r2SCAN+rVV10 run on NaNbO2 (space group P63/mmc, No. 194), NSP calculation finished: formation energy = -2.52 eV/atom
revTPSS run on Ca2Pd9As3 (space group C2/c) finished: formation energy = -0.59 eV/atom
r2SCAN meta-GGA run on La2Pt6Si (space group P-3m1) finished: formation energy = -1.08 eV/atom
HSEsol run on CaAgO2 (space group C2/m, No. 12) finished: formation energy = -1.57 eV/atom